DFT results

W5As4 (I4/m), (110) surface, 20.3 Å film by DFT (r2SCAN) → density of states within about 0.2 eV of the Fermi level 0.412 states/eV per atom
Nb5Se4 (I4/m), (110) surface, 13.9 Å film by BLYP → density of states within about 0.2 eV of the Fermi level 0.489 states/eV per atom